Simulation summary

Calculations on selenium substituting for nitrogen in c-boron nitride with HSE06 yield a nearest-neighbour Se–B distance, charge state +1 of 1.84 angstrom and a displacement of Se from the lattice site in charge state +1 of 0.00 angstrom.